At the PBEsol level, the (010) surface of ZrRuP (Pnma) (7.7 Å film) shows a surface energy of 2.62 J m-2.
At the PBE level, a (11$\bar{2}$0)-oriented SnGe$_{2}$SeTe$_{2}$ surface (P3m1, #156) (d$_{slab}$ = 6.4 Å) (remark: doubtful: the cell's symmetry or starting geometry may have kept it from a lower structure) shows a surface energy of 0.32 J m-2.
At the MACE-MPA-0 (machine-learned potential) level, a (11$\bar{2}$0)-oriented Pb$_{5}$S$_{3}$SeTe surface (R3m, #160) (d$_{slab}$ = 6.4 Å) shows a surface energy of 0.37 J m-2.
At the PBEsol level, a (010)-oriented AlGaY$_{2}$N$_{4}$ surface (Cm, #8) (d$_{slab}$ = 8.7 Å) shows a surface energy of 0.82 J m-2.
At the PBEsol level, a (110)-oriented ZnMgHF$_{3}$ surface (Cmcm, #63) (d$_{slab}$ = 4.5 Å) shows a surface energy of 0.44 J m-2.
According to PET-MAD-S 1.6 (machine-learned potential), a (010)-oriented MgSb$_{2}$ surface (P2$_{1}$/m, #11) (d$_{slab}$ = 10.1 Å) has a surface energy of 0.38 J m-2.
At the WC level, a (010)-oriented PtRhO$_{4}$ surface (Cmmm, #65) (d$_{slab}$ = 9.6 Å) (remark: doubtful: it includes the strain energy of another functional's geometry) shows a surface energy of 1.07 J m-2.
According to SevenNet-0 (machine-learned potential), a (11$\bar{2}$0)-oriented Zn$_{2}$BeSSe$_{2}$ surface (P3m1, #156) (d$_{slab}$ = 3.8 Å) has a surface energy of 0.16 J m-2.
According to PBEsol, the (010) surface of SiGe2N4 (P21/m) (4.5 Å film) has a surface energy of 2.48 J m-2.
At the WC level, a (0001)-oriented AlGaO$_{3}$ surface (R$\bar{3}$, #148) (d$_{slab}$ = 13.4 Å) (remark: doubtful: it includes the strain energy of another functional's geometry) shows a surface energy of 1.54 J m-2.
At the PBE+D3(BJ) level, a (010)-oriented GaAlAs$_{2}$ surface (Cm, #8) (d$_{slab}$ = 6.0 Å) (remark: doubtful: it includes the strain energy of another functional's geometry) shows a surface energy of 0.86 J m-2.
According to PET-OMat-S (machine-learned potential), a (11$\bar{2}$0)-oriented Al$_{2}$InAs$_{3}$ surface (P3m1, #156) (d$_{slab}$ = 4.1 Å) has a surface energy of 0.48 J m-2.